Computed values

compound  functional  remark  work of separation W_sep to relaxed, clean crystal surfaces [J m⁻²]  bulk work of separation W_sep for the same planes as the GB [J m⁻²]
Σ3 (44-5)/(-2-27)[1-10] asymmetric tilt grain boundary in fcc Al  r²SCAN  not checked against measurements  1.58  2.09
the (11-23)[1-100] symmetric tilt grain boundary in hcp Re  r²SCAN  not checked against measurements  5.98  7.47
Σ3 [1-10] (55-7)/(-1-13) ATGB in rocksalt TiN  r²SCAN  not checked against measurements  3.41  5.92
Σ13 (320)[001] symmetric tilt grain boundary in rock-salt ZrN  r²SCAN  not checked against measurements  2.89  4.91
Σ41 (443)[1-10] symmetric tilt grain boundary in bcc W  r²SCAN  not checked against measurements  5.05  7.84
the (32-51) twin boundary in hcp Hf  r²SCAN  not checked against measurements  3.18  4.08
the Σ39 (111) twist grain boundary in fcc Ir  r²SCAN  not checked against measurements  4.14  5.06
Σ3 (771)/(113)[1-10] asymmetric tilt grain boundary in fcc Ag  r²SCAN  not checked against measurements  1.91  2.15